Calculated properties

Crystal & Symmetry & Theory & Remark & B/G ratio & Longitudinal acoustic velocity [km s⁻¹] & S-wave velocity V_S [km s⁻¹] & v_m [km s⁻¹] & Θ_D [K] & κ_min [W/(m K)] \\
\hline
Ti5Te & Cmmm & DFT (r2SCAN) & metallic, and in good metals electrons carry most of the heat & 2.70 & 5.31 & 2.64 & 2.97 & 338 & 0.86 \\
Ta2As & Pnnm & DFT (r2SCAN) & metallic, and in good metals electrons carry most of the heat & 2.09 & 4.90 & 2.65 & 2.96 & 343 & 0.86 \\
Ca5Al5Bi & P-6m2 & DFT (r2SCAN) & metallic, and in good metals electrons carry most of the heat & 1.75 & 4.88 & 2.77 & 3.08 & 311 & 0.67 \\
CrFeGe2 & #4 & DFT (r2SCAN) & metallic, and in good metals electrons carry most of the heat & 1.78 & 5.77 & 3.27 & 3.64 & 455 & 1.2 \\
TiZn & Pmma & DFT (r2SCAN) & metallic, and in good metals electrons carry most of the heat & 2.21 & 5.46 & 2.90 & 3.24 & 387 & 1.0 \\
Rb3(B12H12)I & #166 & DFT (r2SCAN) & - & 1.60 & 3.35 & 1.96 & 2.17 & 276 & 0.74 \\
RuSiP3O11 & #167 & DFT (r2SCAN) & - & 1.56 & 5.68 & 3.34 & 3.71 & 480 & 1.3 \\
Ca2NF & Fd-3m & DFT (r2SCAN) & - & 1.53 & 6.82 & 4.03 & 4.46 & 535 & 1.3 \\
La2Ni3AgSi4 & #115 & DFT (r2SCAN) & metallic, and in good metals electrons carry most of the heat & 1.83 & 5.69 & 3.20 & 3.56 & 413 & 1.0 \\
Hf2Se3 & #11 & DFT (r2SCAN) & metallic, and in good metals electrons carry most of the heat & 1.66 & 3.59 & 2.07 & 2.30 & 240 & 0.53 \\
ZrW6Mo & #123 & DFT (r2SCAN) & metallic, and in good metals electrons carry most of the heat & 2.24 & 5.17 & 2.73 & 3.06 & 358 & 0.92 \\
SrAu4In2Al & #166 & DFT (r2SCAN) & metallic, and in good metals electrons carry most of the heat & 4.98 & 2.75 & 1.09 & 1.24 & 132 & 0.35 \\
VCuZn2 & P4/mmm & DFT (r2SCAN) & metallic, and in good metals electrons carry most of the heat & 2.10 & 5.14 & 2.78 & 3.10 & 391 & 1.1 \\
C2H3BF4LiN & #14 & r²SCAN+rVV10 & - & 1.83 & 3.54 & 1.99 & 2.22 & 299 & 0.86 \\
α-ThSi2-type CaSi2 & - & DFT (r2SCAN) & metallic, and in good metals electrons carry most of the heat & 1.52 & 6.89 & 4.07 & 4.51 & 491 & 1.1 \\
Ba2BiZnO6 & Fm-3m & DFT (r2SCAN) & metallic, and in good metals electrons carry most of the heat & 2.58 & 4.71 & 2.38 & 2.67 & 327 & 0.89 \\